Calculated properties

compound  symmetry  theory  remark  result
tetragonal O$_6$Pb$_2$RuTa  P4/mmm  DFT (LDA)  doubtful: the smearing may have much effect on the result  net magnetic moment μ 0.00 Bohr magnetons per atom
Hg2SiSe4  I-42m  DFT (PBEsol)  -  cell volume per atom 27.3 Å3/atom
orthorhombic Mg$_2$Se$_4$TeZn$_3$  Imm2  DFT (r2SCAN)  -  cell volume per atom 25.3 Å3/atom
SnB2VO6  R-3  MACE-MPA-0 (machine-learned potential)  doubtful: this method may have relaxed the cell to another structure than the given one  cell volume per atom 10.3 Å3/atom
cubic GeNaNbO$_6$Sr  F$\bar{4}$3m  MACE-MPA-0 (machine-learned potential)  without LO-TO splitting  highest Γ-point phonon frequency 811 cm^-1
monoclinic C$_6$H$_{18}$F$_2$N$_2$Pd  C2/m  r2SCAN+rVV10+SOC  doubtful  electron effective mass 1.98 m_0
NbAs2  Pa-3  MACE-MPA-0 (machine-learned potential)  doubtful: the cell is unstable against strain in DFT  B$_0$ 90 GPa
tetragonal Ag$_6$LaSi$_2$  P4/mmm  PET-OMAD-S (machine-learned potential)  -  G$_{VRH}$ 33.58 GPa; isotropic Young's modulus in the Voigt–Reuss–Hill (VRH) scheme 90.64 GPa; elastic stiffness c11 135.5 GPa; elastic stiffness c12 68.38 GPa; elastic stiffness c13 92.85 GPa; elastic stiffness c33 128.2 GPa